Simulation summary

double perovskite La2CrFeO6 in R-3 was studied in GGA-PBEsol, where its lattice constant a equals 5.520 Å and its lattice constant c equals 13.20 Å.
Within LDA, the neutral S(Sn) defect (site 3 of 4) in ordered SnS0.25Se1.75 in Pm (24 atoms per supercell, pure elements as reference) is found to have a formation energy of 1.8 eV.
Within PBEsol+SOC, the neutral V(Ti) defect (site 3 of 4) in ordered Zr0.25Ti1.75N in Amm2 (simulation box of 24 atoms) is found to have a density of states within about 0.4 eV of the Fermi level of 0.650 states/eV per atom.
Ti2HfSnS8 in C222 was studied in optB88-vdW, where its calculated band gap equals 0.3 eV.